{"formula": "crystalline CrMo electrode on ZrO2, with 2 O/nm² at the interface", "xc": "r2SCAN meta-GGA", "remark": "a learned potential made the glass", "workfunction of the detached gate metal [eV]": 4.623, "unrelaxed W_sep [J m⁻²]": 3.354}